mBEEF predicts that P substituting for S in PdAsS [P213] (1 in 8) has a density of states within about 0.4 eV of the Fermi level of 0.413 states/eV per atom. WC predicts that Cr_Mn in tetragonal spinel V2MnO4 [I41/amd, No. 141] (1 in every 4 substituted) (remark: not the ground state) has a density of states within about 0.4 eV of the Fermi level of 0.638 states/eV per atom, a spin polarisation near the Fermi level of 82.96 %, a net spin moment of the cell of 34.52 μB and a largest spin moment on one atom of 4.449 μB. r²SCAN predicts that Al8CoHf2 [P4/mmm, No. 123] has a density of states within about 0.4 eV of the Fermi level of 0.342 states/eV per atom. r²SCAN gives As_Sn (site 2 of 2) in Sn2AuCu5 [Amm2, No. 38] (dopant: As, 25%) a density of states within about 0.4 eV of the Fermi level of 0.272 states/eV per atom.